formula, functional, remark, result
reaction Al(EtCp)I2* → AlI2* + (EtCp)* on Al/Ir-terminated IrAl(110), rev-vdW-DF2, further bonds break past the saddle, "breaking Al-C bond distance at the TS 3.43 Å; magnitude of the imaginary vibrational wavenumber at the saddle point, slab kept rigid 127 1/cm; q_ads(TS), net Bader charge -0.17 e"
the reaction Al(CH3CH(CH2)CH3)(EtCp)* → Al(EtCp)* + CH3CH(CH2)CH3* on Al-terminated RuAl(100), rev-vdW-DF2, -, "breaking Al-C bond distance at the TS 2.44 Å; magnitude of the imaginary vibrational wavenumber at the saddle point, slab kept rigid 90 1/cm; q_ads(TS), net Bader charge -0.93 e; ZPE correction to the forward barrier 0.01 eV"